DFT results

An In atom (bonded to 5 O; 3.13 Å from the defect) at interstitial H (charge -1; as H on metal; nearest metals In at 1.7 Å, Ga at 2.4 Å, In at 2.6 Å, In at 3.1 Å and In at 3.2 Å) in non-crystalline InGaZnO4 was studied in r²SCAN (remark: such values missed their lab check, which had only other elements; a learned potential made the glass; usually not the lowest form at this charge), where its ¹¹⁵In quadrupolar coupling constant C_Q equals -167 MHz and its asymmetry parameter η of the electric field gradient tensor equals 0.42.
An In atom (bonded to 6 O; 3.68 Å from the defect) at an O vacancy holding one H (charge +1; as H on metal; the missing O was bonded to 2 In and 2 Zn; nearest metals Zn at 1.8 Å, In at 2.2 Å, In at 2.4 Å, Zn at 2.6 Å and Zn at 3.0 Å) in amorphous In-Zn oxide (In:Zn = 1:3) was studied in r²SCAN (remark: such values missed their lab check, which had only other elements; a learned potential made the glass), where its ¹¹⁵In quadrupolar coupling constant C_Q equals 113 MHz and its asymmetry parameter η of the electric field gradient tensor equals 0.49.
An In atom (bonded to 6 O at 2.14 to 2.26 Å) in amorphous In-Ga-Zn-O (In:Ga:Zn = 5:1:6) (undefected host, quenched structure no. 4) was studied in LAK on r2SCAN geometries (remark: such values missed their lab check, which had only other elements; a learned potential made the glass), where its ¹¹⁵In quadrupolar coupling constant C_Q equals 127 MHz.
An In atom (bonded to 5 O at 2.04 to 2.21 Å) in amorphous indium gallium oxide with an atomic In:Ga ratio of 1:1 (undefected host, quenched structure no. 1) was studied in LAK on r2SCAN geometries (remark: such values missed their lab check, which had only other elements; a learned potential made the glass), where its ¹¹⁵In quadrupolar coupling constant C_Q equals -148 MHz.
An In atom (bonded to 5 O at 2.04 to 2.19 Å) in amorphous In-Ga-Zn-O (In:Ga:Zn = 2:1:1) (undefected host, quenched structure no. 5) was studied in HSE06 on r2SCAN geometries (remark: such values missed their lab check, which had only other elements; a learned potential made the glass), where its ¹¹⁵In quadrupolar coupling constant C_Q equals 271 MHz.
An In atom (bonded to 5 O; 3.87 Å from the defect) at an O vacancy (charge 0; the missing O was bonded to 3 Ga; nearest metals Ga at 1.5 Å, Ga at 1.7 Å, Ga at 2.3 Å, Ga at 3.1 Å and Zn at 3.1 Å) in amorphous In-Ga-Zn oxide (In:Ga:Zn = 1:4:1) was studied in HSE06 on r2SCAN geometries (remark: such values missed their lab check, which had only other elements; a learned potential made the glass), where its ¹¹⁵In quadrupolar coupling constant C_Q equals -102 MHz.
An In atom (bonded to 6 O at 2.07 to 2.49 Å) in amorphous indium gallium oxide with an atomic In:Ga ratio of 3:1 (undefected host, quenched structure no. 2) was studied in r²SCAN (remark: such values missed their lab check, which had only other elements; a learned potential made the glass), where its ¹¹⁵In quadrupolar coupling constant C_Q equals -288 MHz and its asymmetry parameter η of the electric field gradient tensor equals 0.79.
An In atom (bonded to 5 O; 2.79 Å from the defect) at an O vacancy holding one H (charge -1; as H on metal; the missing O was bonded to 3 In; nearest metals Ga at 1.6 Å, In at 2.1 Å, In at 2.1 Å, In at 2.2 Å and In at 3.9 Å) in amorphous In-Ga-Zn-O (In:Ga:Zn = 10:1:1) was studied in r²SCAN (remark: such values missed their lab check, which had only other elements; a learned potential made the glass; it may ionize in a larger cell; metals trap two of the electrons, and in HSE06 such forms are almost never as stable as charge +1), where its ¹¹⁵In quadrupolar coupling constant C_Q equals -173 MHz and its asymmetry parameter η of the electric field gradient tensor equals 0.12.
An In atom (bonded to 6 O at 2.11 to 2.39 Å) in amorphous In-Ga-Zn-O (In:Ga:Zn = 5:1:3) (undefected host, quenched structure no. 4) was studied in LAK on r2SCAN geometries (remark: such values missed their lab check, which had only other elements; a learned potential made the glass), where its ¹¹⁵In quadrupolar coupling constant C_Q equals -95 MHz.
An In atom (bonded to 6 O; 2.77 Å from the defect) at interstitial H (charge -1; as a hydroxyl; nearest metals Ga at 2.3 Å, Ga at 2.4 Å, Ga at 2.5 Å, In at 2.5 Å and In at 2.8 Å) in amorphous In-Ga-Zn oxide (In:Ga:Zn = 2:3:1) was studied in LAK on r2SCAN geometries (remark: such values missed their lab check, which had only other elements; a learned potential made the glass; it may ionize in a larger cell; metals trap two of the electrons, and in HSE06 such forms are almost never as stable as charge +1), where its ¹¹⁵In quadrupolar coupling constant C_Q equals -93 MHz.
Within r2SCAN with semicore states, an In atom (bonded to 5 O at 2.04 to 2.32 Å) in amorphous indium zinc oxide with an atomic In:Zn ratio of 5:1 (undefected host, quenched structure no. 2) (remark: such values missed their lab check, which had only other elements; a learned potential made the glass) is found to have a ¹¹⁵In quadrupolar coupling constant C_Q of 187 MHz.
An In atom (bonded to 5 O; 3.20 Å from the defect) at interstitial H (charge -1; as H on metal; nearest metals Zn at 1.6 Å, Zn at 1.7 Å, Zn at 2.7 Å, Zn at 2.8 Å and In at 2.8 Å) in amorphous indium zinc oxide with an atomic In:Zn ratio of 1:5 was studied in HSE06 on r2SCAN geometries (remark: such values missed their lab check, which had only other elements; a learned potential made the glass; usually not the lowest form at this charge), where its ¹¹⁵In quadrupolar coupling constant C_Q equals 67 MHz.
Within r2SCAN with semicore states, an In atom (bonded to 6 O at 2.05 to 2.39 Å) in amorphous In-Ga-Zn oxide (In:Ga:Zn = 3:1:2) (defect-free, quenched sample 3) (remark: such values missed their lab check, which had only other elements; a learned potential made the glass) is found to have a ¹¹⁵In quadrupolar coupling constant C_Q of -298 MHz.
An In atom (bonded to 5 O; 3.99 Å from the defect) at an O vacancy holding one H (charge -1; as H on metal; the missing O was bonded to 3 In; nearest metals In at 1.4 Å, In at 1.9 Å, In at 2.3 Å, In at 3.1 Å and In at 3.8 Å) in non-crystalline In2O3 was studied in HSE06 on r2SCAN geometries (remark: such values missed their lab check, which had only other elements; a learned potential made the glass; metals trap two of the electrons, and in HSE06 such forms are almost never as stable as charge +1), where its ¹¹⁵In quadrupolar coupling constant C_Q equals 333 MHz.
Within LAK on r2SCAN geometries, an In atom (bonded to 6 O; 3.81 Å from the defect) at an O vacancy holding one H (charge +1; as H on metal; the missing O was bonded to 2 In and 2 Ga; nearest metals Ga at 1.8 Å, Ga at 2.1 Å, In at 2.5 Å, In at 2.5 Å and Zn at 3.2 Å) in amorphous In-Ga-Zn oxide (In:Ga:Zn = 4:2:3) (remark: such values missed their lab check, which had only other elements; a learned potential made the glass) is found to have a ¹¹⁵In quadrupolar coupling constant C_Q of 173 MHz.
An In atom (bonded to 6 O at 2.07 to 2.43 Å) in amorphous In-Ga-Zn-O (In:Ga:Zn = 4:1:1) (undefected host, quenched structure no. 1) was studied in r2SCAN with semicore states (remark: such values missed their lab check, which had only other elements; a learned potential made the glass), where its ¹¹⁵In quadrupolar coupling constant C_Q equals 275 MHz.